DFT results

Calculations on Cl atom transfer from adsorbed Al(CH3)3Cl to the Al-terminated Ni2Al3(10-11) surface, leaving Al(CH3)3* with rev-vdW-DF2 (remark: the saddle has no imaginary mode on a rigid slab; an earlier saddle may be higher) yield a Al-Cl distance in the transition state (breaking bond) of 3.10 Å, a net Bader charge on the adsorbate in the transition state of -1.49 e and a zero-point correction to the forward barrier of -0.01 eV.
Calculations on the reaction AlClI* → AlI* + Cl* on Al-terminated D023-ZrAl3(110) with rev-vdW-DF2 yield a Al-Cl distance in the transition state (breaking bond) of 3.16 Å, a magnitude of the transition state's imaginary frequency (rigid slab) of 71 cm-1, a net Bader charge on the adsorbate in the transition state of -0.98 e and a zero-point correction to the forward barrier of -0.01 eV.